{"compound": "Cu₁₆Se₃S₅", "space_group": "P1", "method": "r2SCAN meta-GGA", "density [g cm⁻³]": 6.22, "decomposition energy (negative if stable) [meV per atom]": 36, "energy of cohesion [eV/atom]": 3.69}
{"compound": "Cu₄Ac₃Si₄", "space_group": "Immm", "method": "r2SCAN meta-GGA", "mean atomic volume [Å3/atom]": 20.9}
{"compound": "MgPbAg₂S₄", "space_group": "I-4", "method": "r2SCAN meta-GGA", "shear modulus [GPa]": 13, "Young's modulus [GPa]": 37}
{"compound": "Pd₂Se", "space_group": "I4/mmm", "method": "r2SCAN meta-GGA", "E_f [eV/atom]": -0.02}
{"compound": "Ni₃Si(20-21) slab", "space_group": "P6₃/mmc", "system": "non-spin-polarized", "method": "r2SCAN meta-GGA", "work function φ [eV]": 4.94}
{"compound": "CaGeN2", "space_group": "I-42d", "method": "r2SCAN meta-GGA", "mean atomic volume [Å3/atom]": 13.2}
{"compound": "MnCoSb2", "space_group": "P-3m1", "system": "(10-11) surface", "method": "r2SCAN meta-GGA", "surface energy γ [J m⁻²]": 1.02}
{"compound": "InZnSbTe", "space_group": "Pmn2₁", "method": "r2SCAN+rVV10", "density [g cm⁻³]": 5.67, "decomposition energy (negative if stable) [meV per atom]": 41, "energy of cohesion [eV/atom]": 2.73}
{"compound": "Hf₂NaN₃", "space_group": "P6₃/mmc", "method": "HSE06 hybrid DFT", "calculated energy band gap [eV]": 2.94}
{"compound": "Pt₃Np", "space_group": "P6₃/mmc", "method": "DFT (PBEsol)", "bulk elastic modulus [GPa]": 214}
{"compound": "Zn₂SbN₃(10-1) slab", "space_group": "C2/m", "method": "r2SCAN+rVV10", "valence band maximum below the vacuum level [eV]": 4.81}
{"compound": "Ca16Hf15TeO48", "space_group": "P1", "method": "r2SCAN meta-GGA", "E_f [eV/atom]": -3.54}